Computed values

1. (30-32) twin boundary in WC-type WC: r2SCAN + Landauer transport (remark: this method missed its lab check on pure metals' clean boundaries) specific resistance 9.24 fΩ m², mean electron reflection probability 71.7 %, Landauer conductance per area 0.07757 ×10¹⁵ S/m²
2. amorphous SiO2 with 4.1 OH per nm², reaction [CHO2]* + MoCl5 → Cl* + [CHO2]MoCl4 at a full inhibitor layer of HCOOH (bound by HCOOH + OH* → CHO2* + H2O; 4.1 per nm²), 1.45 nm² cell: r2SCAN+rVV10 (remark: an unconfirmed saddle; one patch of a glass that a learned potential made; the slab has a lower form) reacting Mo-O distance at the transition state 2.71 Å, reacting Cl-Si distance at the transition state 2.24 Å, reacting Mo-Cl distance at the transition state 3.00 Å, reacting O-Si distance at the transition state 1.82 Å
3. cubic zirconium monocarbide (ZrC) (Fm-3m), copper incorporated on the carbon sublattice (Cu_C), chemical potentials bounded by the elemental phases or spontaneous vacancy formation, competing compounds not considered: PBEsol on r2SCAN geometries (remark: not checked against measurements) solution energy (Zr-rich, Cu from bulk Cu) 1.87 eV, solution energy (C-rich, Cu from bulk Cu) 2.84 eV
4. BPSG oxide with atomic ratios B/Si = 3/14 and P/Si = 2/14 (simulation cell Si28B6P4O75), reaction P-O + H2O → P-OH + H-O of one molecule with one P-O bond, one typical site, d(P–O) = 1.56 Å, ∠P–O–Si = 151°, attacked P coordination 4 O, leaving O coordination 1 P + 1 Si: r2SCAN+rVV10 (remark: the glass is a bond-switching model; other bonds change too) zero-point correction to the energy of the molecule beside the bond before it reacts (relative to the free gas and the empty glass) 0.14 eV
5. Mo native oxide, modeled as a-MoO3 with 4.1 OH/nm², reaction MoO2Br2 → MoO2Br* + Br*, supercell area 1.46 nm², p_gas = 10 Pa: transition-state theory on HSE06-D3(BJ)//r2SCAN+rVV10 (remark: r2SCAN+rVV10 missed its lab check on sticking probabilities; from a constrained structure, not a true saddle; one patch of a glass that a learned potential made; the product can fall back, so it assumes a further step that takes 1 s; with estimated vibrations) log10 of the net rate per site in s⁻¹, ignoring competing reactions (150 °C) -8.8, log10 of the net rate per site in s⁻¹, ignoring competing reactions (250 °C) -9.8, log10 of the net rate per site in s⁻¹, ignoring competing reactions (350 °C) -10.5, log10 of the net rate per site in s⁻¹, ignoring competing reactions (450 °C) -11.0
6. amorphous WO3 slab with a surface OH density of 4.1 per nm², modeling the native oxide on tungsten, HfCl4 adsorbed, 1.46 nm² periodic slab model: HSE06-D3(BJ)//r2SCAN+rVV10 (remark: not checked against measurements; one patch of a glass that a learned potential made) molecular adsorption energy (negative if bound) -1.38 eV
7. SiO2 on polar Al0.25Ga0.75N surfaces, mean line of the regular O atoms inside the amorphous SiO2 in a stack: PBEsol ΔSCF on HSE06 geometries (remark: one small model of the interface) core-level O 1s binding energy (from the valence band maximum of Al0.25Ga0.75N, calibrated to one measured line) 530.38 eV
8. P4mm PbTiO3(001) slab between two RuO2-terminated SrRuO3(001) electrodes held at the same potential, single-domain PbO-terminated slab, 25 cation layers thick, cubic perovskite SrRuO3 constrained to the slab's in-plane lattice, abrupt contacts: RPBE on r2SCAN+rVV10 geometries (remark: the same calculation in r2SCAN+rVV10 missed its lab check; carriers spilled into the film in r2SCAN+rVV10, so barriers and fields reflect a pinned band edge, not the interface; includes any change in the interface's bonding) change in the electron barrier on polarization switching (pointing away from the electrode minus toward it) 1.25 eV
9. an isolated pair of neutral Tc and Cd atoms, lowest electronic state found, head-on collision, by centre-of-mass energy: scalar-relativistic LDA (remark: not checked against measurements) distance of closest approach (at 1 eV) 2.100 Å, distance of closest approach (at 3 eV) 1.947 Å, distance of closest approach (at 10 eV) 1.723 Å, distance of closest approach (at 30 eV) 1.471 Å, distance of closest approach (at 100 eV) 1.177 Å, distance of closest approach (at 300 eV) 0.929 Å
10. electron-induced loss of a singly charged nitrogen cation from gas-phase HCN leaving neutral CH and 2 free electrons, parent molecule: hydrogen cyanide: ωB97M-V//ωB97X-D3(BJ) thermochemical threshold energy at 0 K 24.18 eV
11. magnesia (MgO), phosphorus incorporated on the oxygen sublattice (P_O), q = +2, S = 1/2, approximately C2 symmetry: DD-PBE0 on HSE06 geometries (remark: this charge is never the stable one) net spin on all the Mg atoms 0.14 electrons, net spin on all the O atoms 0.27 electrons, net spin on all the P atoms 0.59 electrons
12. bare Al(111), C atom (bonded to 3 H and C) of intact adsorbed EtSH, coverage 0.91 per nm²: r2SCAN on r2SCAN+rVV10 geometries (remark: the hole is probably overscreened in this small cell) Bader charge of C (with the core hole, counting its charge) -1.11 e, adsorbate's gain of Bader electrons with the core hole (which overstates the charge transfer) 0.42
13. SiO2 on (11-20) 4H-SiC, added C atom (bonded to 1 C at 1.37 Å and 2 Si at 1.78 to 1.79 Å; 6.4 Å into the 4H-SiC from the interface) at interstitial C (charge 0; spin moment 2 μB; 6.4 Å into the 4H-SiC from the interface) in a stack: HSE06 ΔSCF (remark: atoms' shifts narrowly missed their lab check; one small model of the interface; the mean of any spin-split line) core-level C 1s binding-energy shift (relative to the mean line inside the 4H-SiC without the defect) -0.35 eV
14. theta-aluminium oxide (C2/m), nitrogen incorporated on the oxygen sublattice (N_O), charge +2, spin 1/2, on the O site with 3 Al at a mean 1.83 Å, about C1 symmetry, nucleus: O with 3 Al at 1.73 to 1.87 Å, 2.7 Å from the atom with the most spin: HSE06 net p spin on the atom (in its PAW sphere) 0.019 electrons
15. an extra Cu atom in amorphous Si2N2O, charge +2, Fermi level at mid-gap, mean over cells' lowest sites: HSE06 on r2SCAN geometries (remark: not checked against measurements; a learned potential made the glass; the guest binds to a flaw of the glass in some cells; the glass settled further in some cells) solution energy (against a free Cu atom) 0.61 eV
16. α-trisilicon tetranitride, palladium interstitial defect (Pd_i): r²SCAN Bader charge of the Pd atom (defect charge +1) 0.45 e, Bader charge of the Pd atom (defect charge 0) 0.01 e, Bader charge of the Pd atom (defect charge -2) -0.77 e, Bader charge of the Pd atom (defect charge -4) -0.79 e